Simulation summary

Crystal	Space group	Method	Theoretical band-gap energy [eV]
monoclinic Ag2CdGeTe2Se2	C2, #5	MS2	0.15
orthorhombic ScAgGa	Amm2, #38	r2SCAN meta-GGA	0.00
rhombohedral Rb2AuBr	R3m, #160	HSE06 hybrid DFT	3.12
tetragonal Y4Ge2N	I4/mmm, #139	HISS	0.00